At the r2SCAN meta-GGA level, O substituting for N neighboring the O interstitial in beta-Si3N4 in P63/m, no. 176 (q = -3, 3-fold coordinated N site, host N–Si bond lengths 1.73–1.74 Å) shows a Bader atomic charge at a single Si site (distance to defect centre: 2.9 Å) of 3.10 e, an average Bader charge of 2 N atoms 2.9 Å from the defect center of -2.28 e, a Bader atomic charge at a single N site (distance to defect centre: 3.1 Å) of -2.30 e, an average Bader charge of 2 N atoms 3.4 Å from the defect center of -2.30 e and a Bader atomic charge at a single Si site (distance to defect centre: 3.7 Å) of 3.07 e. According to RPBE//rev-vdW-DF2, the Rh(CH3NC(CH3)NCH2) fragment adsorbed on the (110) surface of RhAl terminated by both aluminum and rhodium (remark: the same calculation in rev-vdW-DF2 missed its lab check) has a formation energy (reference phases: Rh(s), CH4(g), NH3(g), H2(g)) of 6.40 eV. At the ωB97M-V//ωB97X-D3(BJ) level, gaseous MnBr(CO)4⁺ (cation of: bromotetracarbonylmanganese) shows a GS spin multiplicity of 6. According to transition-state theory on r²SCAN+rVV10, the reaction Si-OH + H2O → Si-OH + H2O of one molecule with one Si-OH bond in amorphous SiO2 with one OH group to six Si (modelled as Si36O75H6) (at one 1.6 Å bond picked as typical, with the attacked Si bonded to 4 O, and the leaving O to 1 H and 1 Si at an angle of 126° to the bond) (remark: not checked against measurements; the glass is a bond-switching model; other bonds change too; includes the molecule's move from another atom, where it may react more easily; no tunnelling or back reaction) has a log₁₀ A (pre-exponential factor A in s⁻¹, with zero-point correction, 25 °C) of 14.9, a log10 of the first-order rate constant in s⁻¹ at 400 °C for a molecule adjacent to the bond of 7.6, a log₁₀ A (pre-exponential factor A in s⁻¹, with zero-point correction, 400 °C) of 14.0, a log10 of the first-order rate constant in s⁻¹ at 900 °C for a molecule adjacent to the bond of 10.0 and a log₁₀ A (pre-exponential factor A in s⁻¹, with zero-point correction, 900 °C) of 13.7. At the B3LYP-D4/C-PCM level, the second transition state in the aqueous cleavage of the B-F bond of [B(OH)3-F]⁻ by OH⁻ (3 further explicit waters, etchant at 1 mol/L, dissociative path; at this point: B-O forms and H transfer) (remark: continuum solvation is poor at so high a charge) shows a boron–fluorine separation along the bond to the leaving group of 3.516 Å, a magnitude of the imaginary vibrational frequency of 271 cm-1, a forming B–O bond distance of 1.947 Å and an attack angle relative to the bond to the leaving group of 97 degrees. At the rev-vdW-DF2 level, the reaction Ta(HI)N* → TaN* + HI* on N-terminated ε-TaN(10-11) (remark: this method missed its lab check; the saddle is mainly another motion than the bond's breaking; further bonds break past the saddle) shows a forward barrier E_a,fwd, referenced to the adsorbed reactant of 0.41 eV. According to r²SCAN+rVV10//rev-vdW-DF2, the reaction cyclo[C(CCHO)CCHCHCH]* → cyclo[C(CCH)CCHCHCH]* + O* on Rh(211) (remark: not checked against measurements; the slab's lower magnetic state isn't used) has a reaction energy E_rxn, non-interacting separate adsorbates of -0.19 eV. According to RPBE//r²SCAN+rVV10, the etch reaction NiCl2(s) + C2H6(g) → NiCl(C2H5)(g) + HCl(g) of bulk NiCl2 in R-3m (remark: only r2SCAN+rVV10 has a lab check's verdict; another spin state is close in energy) has a ΔE_rxn per atom removed (overall reaction) of 2.25 eV.